Calculated properties

Compound, Symmetry, Case, Method, Remark, Result
NaGdTi16Ge14O48, R3, -, r²SCAN+U+rVV10, the magnetic order is undecided, maximum local magnetic moment 6.85 Bohr magnetons; μ_0M_s 0.08 T; ferromagnetic stabilization energy relative to the lowest competing magnetic order 0.0 meV per magnetic atom
LiScO2, R-3m, -, r2SCAN, -, volumetric mass density 3.44 g/cm³; decomposition energy (negative if stable) 44 meV per atom; atomization energy per atom 6.03 eV/atom
Ni8PdCu, P4/m, "neutral copper-site vacancy, Cu-rich regime", r²SCAN+rVV10, -, E_f 1.52 eV
CeCmO4, P4/mmm, element: O, r2SCAN, -, E_f(V_O) at the surface 0.60 eV
Hg2SnSiP4, I-4, -, r2SCAN, -, rigidity modulus 37 GPa; Young's modulus 96 GPa
CaPbV2O8, C2, -, r²SCAN+U, -, heat of formation -2.22 eV/atom
MgTiN2, Pnma, -, r2SCAN, -, incompressibility 174 GPa
RbAlTe2, C2/c, -, HSE06, -, calculated band-gap energy 2.86 eV